harmonic phonons (r2SCAN+U, with PBEsol+U's Born charges) run on UCaLiF8 [I-4] finished: RMS displacement of F along one axis at 298 K (r2SCAN+U) = 0.147 Å, F phonon band center from r2SCAN+U = 279.7 1/cm